Calculated properties

Q: What does r2SCAN meta-GGA give for orthorhombic AuInSnS$_3$ (Cmcm, orthorhombic)?
A: The enthalpy of formation is -0.5 eV/atom.

Q: What does r2SCAN meta-GGA give for monoclinic NiSbS (nickel antimony sulfide) (P2$_1$/c, monoclinic)?
A: The average atomic basin volume of nickel from Bader analysis is 11.9 Å³, the average atomic basin volume of antimony from Bader analysis is 22.3 Å³ and the average atomic basin volume of sulfur from Bader analysis is 20.0 Å³.

Task: estimate the r2SCAN shifted to the HSE06 gap result for triclinic NiGa$_2$Se$_4$ (P1, triclinic).
Answer: refractive index in the long-wavelength limit 2.72, ε$_{inf}$ 7.41, RI at 589 nm 3.59, long-wavelength birefringence 0.108, refractive-index anisotropy at 589 nm 0.454 and lowest photon energy with direct absorption coefficient α$_{dir}$ ≥ 1 μm⁻¹ 1.97 eV

Task: estimate the r2SCAN meta-GGA result for orthorhombic SrMg$_2$TcN$_4$ (Pmn2$_1$, orthorhombic).
Answer: nearest-neighbour Tc–N distance 1.84 Å, nearest-neighbour Mg–N distance 2.08 Å and nearest-neighbour Sr–N distance 2.48 Å

Task: estimate the r2SCAN meta-GGA result for SnTa3S6 (P63/mcm).
Answer: wavelength of the reflectance dip 520 nm and reflectivity at the dip wavelength 32 %

Q: What does r2SCAN meta-GGA give for tetragonal La$_2$IrGa$_{12}$ (P4/nbm, tetragonal)?
A: The Drude plasma energy ħΩ_p is 3.28 eV, the root-mean-square Fermi velocity is 6.34 ×10⁵ m/s, the electrical resistivity times electron MFP is 31.1 ×10⁻¹⁶ Ω m², the lowest Drude plasma frequency is 2.10 eV, the maximum plasma energy ħω_p is 3.74 eV and the product of bulk resistivity and mean free path (ρ$_{0λ}$) along the optimal axis is 24.5 ×10⁻¹⁶ Ω m².

Q: What does r2SCAN meta-GGA give for MgHf4N5 (I4/m)?
A: The Hf quadrupolar coupling constant C$_Q$ (absolute value) is 242 MHz and the max. NQR freq. (Hf) is 50.3 MHz.

Task: estimate the r2SCAN meta-GGA result for Ni₄NdSi (Cmmm, No. 65).
Answer: ε$_2$^inter(3 eV) 9.9 and ε$_2$^inter(5 eV) 6.4

Q: What does r2SCAN shifted to the HSE06 gap give for triclinic K$_2$U$_3$O$_8$(TeO$_3$)$_2$ (P-1, triclinic)?
A: The lowest photon energy with direct absorption coefficient α$_{dir}$ ≥ 1 μm⁻¹ is 4.12 eV, the calculated E$_{onset}$ − E$_g$ is 0.25 eV, the lowest photon energy with direct absorption coefficient α$_{dir}$ ≥ 10 μm⁻¹ is 4.46 eV, the coefficient of direct absorption for 589 nm light is 0.00 per μm and the ideal solar cell efficiency for a 0.5 μm thick absorber with direct absorption only is 0.0 %.

Task: estimate the r2SCAN meta-GGA result for SrRh6GeAs3 (P-6m2).
Answer: resistivity–mean free path product along the worst axis 21.4 ×10⁻¹⁶ Ω m²

Task: estimate the r2SCAN+U result for YCoF6 (C2).
Answer: EFG V$_{zz}$ (Y) -4.05 ×10²¹ V/m², yttrium electric field gradient (EFG) asymmetry parameter 0.12, EFG V$_{zz}$ (Co) 23.1 ×10²¹ V/m², cobalt electric field gradient (EFG) asymmetry parameter 0.07, Co quadrupolar coupling constant C$_Q$ (absolute value) 235 MHz and max. NQR freq. (Co) 50.3 MHz

Q: What does r2SCAN+U give for triclinic Ti$_3$O$_5$ (trititanium pentoxide) (P1, triclinic)?
A: The net spin moment is 0.0 μB/atom.

Q: What does r2SCAN+rVV10 give for orthorhombic Ba$_2$InAlSe$_5$ (Cmc2$_1$, orthorhombic)?
A: The splitting of the top two valence bands is 0.00 eV.

Q: What does r2SCAN meta-GGA give for orthorhombic LaPtAl (Pbcm, orthorhombic)?
A: The enthalpy of formation is -1.1 eV/atom.

Task: estimate the r2SCAN meta-GGA result for CuCaBaSi₃ (Fmmm, No. 69).
Answer: EFG V$_{zz}$ (Ba) 6.45 ×10²¹ V/m², barium electric field gradient (EFG) asymmetry parameter 0.63, Ba quadrupolar coupling constant C$_Q$ (absolute value) 36.8 MHz, max. NQR freq. (Ba) 19.6 MHz, EFG V$_{zz}$ (Ca) 0.48 ×10²¹ V/m² and calcium electric field gradient (EFG) asymmetry parameter 0.11

Task: estimate the r2SCAN meta-GGA result for tetragonal NaSn$_5$ (P-42$_1$m, tetragonal).
Answer: EFG V$_{zz}$ (Na) -0.58 ×10²¹ V/m², sodium electric field gradient (EFG) asymmetry parameter 0.86, Na quadrupolar coupling constant C$_Q$ (absolute value) 1.46 MHz and max. NQR freq. (Na) 0.815 MHz